Calculated properties

- CdSnAsP (I212121, #24): HSE06 (remark: doubtful) theoretical band gap 0.30 eV
- Y4AlGa3O12 (P-1): HSE06 average volume per atom 10.8 Å^3/atom
- hexagonal tungsten disilicide (P6222, #180), La_W, 1 in 9: LDA (remark: doubtful: it includes the strain energy of another functional's geometry) substitution energy E_sub 3.71 eV
- layered perovskite Sr2RuO4 (I4/mmm): PBEsol+DMFT long-time d-shell moment in the paramagnet (maximum over sites) 0.836 Bohr magnetons, maximum instantaneous local moment of a d shell 1.733 Bohr magnetons
- Mg2YAg (Cmcm): r²SCAN a 4.446 Å, cell parameter along the b axis 10.41 Å, lattice parameter c 8.062 Å
- PtAg2Cu4 (R3m, #160): MACE-MPA-0 (machine-learned potential) lowest zone-center optical phonon frequency (negative if imaginary) 35.34 cm^-1
- TiCo (Cmcm), (001) surface, 7.9 Å film: r²SCAN surface energy per unit area 2.48 J m-2
- Sc4InBiN2 (P-6m2, #187), neutral V_In, 32-atom cell, from the pure elements: PET-MAD-S 1.6 (machine-learned potential) E_f 2.22 eV
- Hf4ZrCN4 (I4mm, #107), neutral C_i, 50-atom cell: r2SCAN+SOC density of states N(E) averaged over approximately E_F ± 0.4 eV 0.251 states/eV per atom
- Pt5Pd3 (R-3m, #166), Ni_Pd, 1 in 12: r²SCAN (remark: doubtful) substitution energy E_sub -0.38 eV
- ordered Mg2.5Zn0.5Ga2(110) (P4/mmm, #123), 4.7 Å film: HSE06 (remark: doubtful) work function 3.96 eV
- chalcopyrite AgAlS2 (I-42d): r²SCAN G_Hill 20.54 GPa, Hill Young's modulus E_H 56.18 GPa, single-crystal elastic constant C11 92.63 GPa, single-crystal elastic constant C12 61.51 GPa, single-crystal elastic constant C13 61.77 GPa, single-crystal elastic constant C33 83.72 GPa
- HfZr3NbN5(110) (I4mm, #107), 4.5 Å film: HSE06 density of states N(E) averaged over approximately E_F ± 0.2 eV 0.387 states/eV per atom
- CdCN2 (cadmium cyanamide) (R-3m, #166), Sc_Cd, 1 in 13: PBEsol (remark: doubtful) substitution energy E_sub -3.40 eV
- Hf6Ta4Ga5Ge (Amm2), far pair: N12 (remark: doubtful: it includes the strain energy of another functional's geometry) defect–defect interaction energy (negative if attractive) 0.007 eV
- Ga5SbAs2Se3 (Pmm2, #25): PET-OMAD-S (machine-learned potential) G_Hill 23.25 GPa, Hill Young's modulus E_H 58.67 GPa, maximum phonon frequency at Γ (simulation cell) 268.3 cm^-1, mixing enthalpy with respect to Pmm2 Ga5As3Se3 and Pmm2 Ga5Sb3Se3 6.325 meV per atom, Voigt-Reuss-Hill Poisson ratio ν_VRH 0.262, polycrystalline longitudinal elastic wave velocity v_l 3.720 km s⁻¹
- Zr5ZnSn3 (P63/mcm, #193), In_Sn, 1 in 12: HSE06 (remark: doubtful: it includes the strain energy of another functional's geometry) substitution energy E_sub 0.87 eV
- SrZnO2 (strontium zinc oxide) (Pnma, #62), (100) slab, 11.6 Å film: HSE06 (remark: doubtful: the cells may differ in a second way, such as a distortion that only some of them made, so their differences needn't come from the stated change) electron affinity χ 3.41 eV
- Mn2Ta2O7(110) (C2/m, #12), 10.5 Å film: PBEsol+DMFT (remark: not the ground state) theoretical band gap 3.71 eV
- Hf2ZrRhAu2Al3(010) (Amm2, #38), 17.4 Å film: HSE06 work function 3.66 eV
- cubic perovskite rubidium nickel fluoride, Fe_Ni, 1 in 6: r²SCAN a 4.075 Å, relative change in volume per atom 1.079 %
- InTeH (P1, #1), Zr_In (site 2 of 2), 1 in 8: LDA (remark: doubtful: the moment doesn't fit the electron count, so bands are partly filled on this k-mesh) total magnetization of the cell 0.809 Bohr magnetons, maximum site-projected spin moment 0.625 Bohr magnetons
- HfNb6Mo2 (C2/m, #12): HISS theoretical band gap 0.00 eV
- Rh2Co5Ni (R3m, #160): PBEsol density of states N(E) averaged over approximately E_F ± 0.2 eV 1.256 states/eV per atom, spin polarisation near the Fermi level -33.38 %, maximum site-projected spin moment 1.809 Bohr magnetons
- ordered PbS0.4Se0.6 (C2/m, #12), neutral Cu_i, 30-atom cell: r²SCAN largest displacement of a host atom 0.302 Å
- K2Pb2AsSb(11-20) (P3m1, #156), 6.6 Å film: HSE06 VBM depth below vacuum 3.66 eV
- TaWAs2 (Pmn21, #31): r²SCAN crystal density 12.47 g/cm³, mean NN distance 2.554 Å, mean nearest-neighbour (NN) distance of tungsten for a coordination number of 8 2.696 Å, mean nearest-neighbour (NN) distance of tantalum for a coordination number of 8 2.701 Å
- SrLaCoH6 (F-43m), (110) surface, 10.3 Å film: LDA magnetization M 0.05 μB/atom
- CaAu4Al8 (I4/mmm, #139): r²SCAN average volume per atom 17.4 Å^3/atom
- FeCo8Ni3 (P-31m, #162): r²SCAN a 4.292 Å, lattice parameter c 8.096 Å
- MoAl(100) (P4/nmm, #129), 9.6 Å film: HSEsol density of states N(E) averaged over approximately E_F ± 0.2 eV 0.493 states/eV per atom
- ordered InTe0.5S0.5 (R3m, #160), 2D sheet, 2 layers: r2SCAN+D3(BJ) energy of cleavage 0.28 J m-2